Computed values

We ran PET-MAD-S 1.6 (machine-learned potential) on tetragonal Rb2SiH5F [I4mm, no. 107] and found that its volume is 15.4 Å³/atom.
When tetragonal Cs2PbF2Br4 [I4/mmm, no. 139] is calculated with PBEsol, the volume is 33.0 Å³/atom.
We ran N12 on tetragonal CdHg4Se5 [I-4, no. 82] (ε_biax = -1.5% in the (001) plane) and found that its volume is 29.1 Å³/atom.
When monoclinic Co3Ag3Cu [Cm, no. 8] is calculated with r²SCAN, the volume is 14.0 Å³/atom.
When trigonal Cr3NbHf2N6 [P3m1, no. 156] is calculated with r²SCAN, the volume is 10.2 Å³/atom.
When cubic CrRh2S4 [Fd-3m, no. 227] is calculated with PET-OMat-S (machine-learned potential), the volume is 17.9 Å³/atom.
When cubic VFeCoGa [F-43m, no. 216] is calculated with SevenNet-l3i5 (machine-learned potential), the volume is 11.8 Å³/atom.
We ran PET-MAD-S 1.6 (machine-learned potential) on trigonal TaNbN2 [P3m1, no. 156] and found that its volume is 13.0 Å³/atom.
When tetragonal Hf4WC2N3 [I4mm, no. 107] is calculated with PBEsol, the volume is 11.3 Å³/atom.
We ran r²SCAN on Ti10TaNb [C2/m] and found that its volume is 17.5 Å³/atom.
We ran LDA on monoclinic CdClI [P2_1/m, no. 11] (ε_[001] = +3.6%, uniaxial) (remark: doubtful: it relaxed to a cell whose proportions differ from the given one's by over 8%) and found that its volume is 27.8 Å³/atom.
When Ta2WO8 [Cm] is calculated with PET-OMat-S (machine-learned potential), the volume is 14.5 Å³/atom.